First-principles data

hafnium oxide (HfO2) (Pca2_1), hafnium vacancy, charge -1, spin 1/2, about C1 symmetry, nucleus: Hf with 7 O at 2.05 to 2.31 Å, 4.16 Å from the atom with the most spin / HSE06 (remark: the state is in doubt; the electron may be partly the host's own; the isotropic part lacks core polarization) / ¹⁷⁷Hf HFC principal value Aii (lowest in magnitude) 0.69 MHz / ¹⁷⁷Hf principal hyperfine coupling constant (middle by magnitude) 0.74 MHz / largest-magnitude principal value of the ¹⁷⁷Hf hyperfine tensor 1.22 MHz